DFT results

ZrCuPdAu [Pmmm]
functional: DFT (LDA)
volume: 15.8 Å³/atom